Simulation summary

* near-interface oxygen vacancy in a-ZrO2/a-Al2O3, d = 0.1 Å from interface 1 into a-Al2O3, first shell 2 Al / 1 Zr: TASK (remark: one site in one model; a metastable level in HSE06; includes a wider rearrangement of the stack; not converged with the cell's size; a lower structure may be missing; the same calculation in HSE06 missed its lab check) transition level above valence band of amorphous ZrO2 (+2/+1) 4.40 eV